Computed values

Formula & Symmetry & System & Method & Result \\
\hline
SbNiF6 & R-3 & - & HSE12s & largest on-site spin moment 1.788 Bohr magnetons \\
K$_{3}$NiO$_{2}$ & P4$_{2}$/mnm, No. 136 & -3% biaxial strain in (110), no Poisson relaxation & PET-OMat-S (machine-learned potential) & E$_{strained}$ − E$_{unstrained}$ 9.631 meV atom⁻¹; mean in-plane stress (negative in compression) -2.533 GPa \\